Computed values

An O atom (bonded to 2 In and 2 Ga; 3.43 Å from the defect) at interstitial H (charge +1; as a hydroxyl; nearest metals In at 2.5 Å, Ga at 2.6 Å, Ga at 2.7 Å, Zn at 2.7 Å and In at 3.0 Å) in InGaZnO$_4$ in the amorphous phase was studied in LAK on r2SCAN geometries (remark: such values missed their lab check; a learned potential made the glass), where its ¹⁷O quadrupole coupling constant (C_Q) equals -2.12 MHz.